## bare TiN(100), reaction [C12H28NSi]* + Ru(EtCp)2 → EtCp* + [C12H28NSi]Ru(EtCp)* (Ru(EtCp)2 = bis(ethylcyclopentadienyl)ruthenium) at a full inhibitor layer of (dimethylamino)dimethyl(octyl)silane (bound by SiMe2(nOct)(NMe2) → SiC12H28N* + ½ H2; 1.1 per nm²), 1.78 nm² cell
optB88-vdW//r²SCAN+rVV10 results
remark: not checked against measurements; from a constrained structure, not a true saddle
E_TS − E(separated reactants): 4.50 eV

## clean (111) facet of Cu, reaction Ru(acac)3 → Ru(acac)2* + acac* (Ru(acac)3 = tris(acetylacetonato)ruthenium), 1.48 nm² cell
RPBE//r²SCAN+rVV10 results
remark: r2SCAN+rVV10 missed its lab check on barriers; the saddle may be that of another motion
E_TS − E(separated reactants): 3.20 eV

## a-HfO₂ slab with 6.7 surface OH per nm², reaction O-H* + ZrCl4 → O-ZrCl3* + HCl at a full inhibitor layer of butanethiol (bound by BuSH + OH* → C4H9S* + H2O; 3.3 per nm²), 1.19 nm² cell
HSE06-D3(BJ)//r²SCAN+rVV10 results
remark: not checked against measurements; from a constrained structure, not a true saddle; one patch of a glass that a learned potential made
E_TS − E(separated reactants): -0.88 eV
ΔE‡ (from the adsorbed state): 0.83 eV
ΔE_TS, inhibited minus uninhibited surface, each at its best site: 0.98 eV

## bare W(110), reaction [C4H9O3P]H* + MoF6 → [C4H9O3P]MoF5* + HF at a full inhibitor layer of butylphosphonic acid (bound by BuPO3H2 → PC4H10O3* + ½ H2; 5.4 per nm²), less one molecule per cell,, 1.48 nm² cell
optB88-vdW//r²SCAN+rVV10 results
remark: not checked against measurements; a higher saddle may lie on the way; an unconfirmed saddle; the reference layer relaxed to a lower form
E_TS − E(separated reactants): -2.28 eV
ΔE‡ (from the adsorbed state): 0.95 eV

## clean (0001) facet of Ru, reaction AlH3(NMe3) → AlH2(NMe3)* + H* (AlH3(NMe3) = trihydrido(trimethylamine)aluminium) at a full inhibitor layer of butanethiol (bound by BuSH → C4H9S* + ½ H2; 5.7 per nm²), 1.57 nm² cell
r²SCAN+rVV10 results
remark: not checked against measurements; from a constrained structure, not a true saddle; other bonds change too; the inhibitors move aside, over an unknown barrier; the top may be a constrained point on the way into the layer
E_TS − E(separated reactants): 1.88 eV
ΔE_TS, inhibited minus uninhibited surface, each at its best site: 6.46 eV

## a-SiO₂ slab with 4.1 surface OH per nm², reaction CCTBA → Co2(CO)5(C6H10)* + CO (CCTBA = dicobalt hexacarbonyl tert-butylacetylene) at a full inhibitor layer of (dimethylamino)trimethylsilane (bound by SiMe3(NMe2) + H* → SiC3H9* + C2H7N; 2.8 per nm²), less one molecule per cell,, 1.45 nm² cell
HSE06-D3(BJ)//r²SCAN+rVV10 results
remark: not checked against measurements; from a constrained structure, not a true saddle; its electronic state is in doubt; one patch of a glass that a learned potential made; the slab has a lower form
E_TS − E(separated reactants): 0.58 eV
ΔE‡ (from the adsorbed state): 1.52 eV
ΔE_TS, inhibited minus uninhibited surface, each at its best site: 0.22 eV